Calculations on Ca2Zn (I4/mmm) with r²SCAN yield a worst-axis resistivity scaling figure of merit ρ0 × λ of 14.7 ×10⁻¹⁶ Ω m².
Calculations on BaAu2SnSb (I-4m2) with r2SCAN+rVV10 yield a worst-axis resistivity scaling figure of merit ρ0 × λ of 31.7 ×10⁻¹⁶ Ω m².
With r²SCAN, we obtain for Sc4Ga3Sn (Pmm2) a worst-axis resistivity scaling figure of merit ρ0 × λ of 25.6 ×10⁻¹⁶ Ω m².
Calculations on ordered Y3CSe1.5S0.5 (C2/m) with r²SCAN yield a worst-axis resistivity scaling figure of merit ρ0 × λ of 33.6 ×10⁻¹⁶ Ω m².